First-principles data

| compound | symmetry | system | method | remark | result |
|---|---|---|---|---|---|
| Ag₄Al(110) slab | #87 | d_slab = 9.0 Å | WC | doubtful | density of states within about 0.2 eV of the Fermi level 0.317 states/eV per atom |
| TaMo₁₀(100) slab | #12 | d_slab = 11.2 Å | vdW-DF-C09 | - | density of states within about 0.2 eV of the Fermi level 0.785 states/eV per atom |
| LaAuAl(100) slab | #44 | d_slab = 6.9 Å | HSE12s | - | density of states within about 0.2 eV of the Fermi level 0.649 states/eV per atom |
| NdNi₂P₂(100) slab | #139 | d_slab = 3.9 Å | DFT (PBEsol) | - | density of states within about 0.2 eV of the Fermi level 1.987 states/eV per atom; spin polarisation near the Fermi level 76.71 %; largest spin moment on one atom 3.217 μB |
| Sc₅SiSe₄(100) slab | #87 | d_slab = 4.3 Å | HSE06 hybrid DFT | - | density of states within about 0.2 eV of the Fermi level 0.320 states/eV per atom |
| MoPd2Au2 | P-3m1 | (10-10) surface, 4.8 Å film | r2SCAN meta-GGA | - | density of states within about 0.2 eV of the Fermi level 0.537 states/eV per atom |
| Ag₃Cu₇(110) slab | #47 | d_slab = 4.0 Å | WC | doubtful | density of states within about 0.2 eV of the Fermi level 0.266 states/eV per atom |
| HfZr₄Zn(101) slab | #123 | d_slab = 12.2 Å | SOGGA | - | density of states within about 0.2 eV of the Fermi level 1.409 states/eV per atom |
| Y₂Rh₂Zn(010) slab | #15 | d_slab = 8.0 Å | r²SCAN+SOC | - | density of states within about 0.2 eV of the Fermi level 0.556 states/eV per atom |
| TaNi4Ga | C2/m | - | optB88-vdW | - | density of states within about 0.2 eV of the Fermi level 0.555 states/eV per atom |
| RhCoZnSn(110) slab | #216 | d_slab = 4.3 Å | r2SCAN meta-GGA | - | density of states within about 0.2 eV of the Fermi level 0.655 states/eV per atom; spin polarisation near the Fermi level -9.25 %; largest spin moment on one atom 1.771 μB |
| La₂Pd₂SiAs | #187 | - | DFT (PBEsol) | - | density of states within about 0.2 eV of the Fermi level 0.570 states/eV per atom; shear modulus (Hill average) 36.26 GPa; Young's modulus (Hill average) 97.13 GPa; elastic constant C11 173.6 GPa; elastic constant C12 106.8 GPa; elastic constant C13 68.63 GPa |